1. monoclinic AuGa5Te8 (C2): r²SCAN+rVV10 electrons per atom (filled shells, Au 5d) 9.8, band centre from the valence band top (filled shells, Au 5d) -3.80 eV, electrons per atom (filled shells, Ga 4s) 1.2, band centre from the valence band top (filled shells, Ga 4s) -7.42 eV, electrons per atom (filled shells, Ga 4p) 1.9, electrons per atom (filled shells, Te 5s) 1.7
2. orthorhombic La2In5Ge (Pbam): r2SCAN meta-GGA electrons per atom (filled shells, La 5d) 2.5, band centre from the Fermi level (filled shells, La 5d) -2.24 eV, electrons per atom (filled shells, La 4f) 0.1, band centre from the Fermi level (filled shells, La 4f) -1.18 eV, electrons per atom (filled shells, In 5s) 1.2, band centre from the Fermi level (filled shells, In 5s) -5.15 eV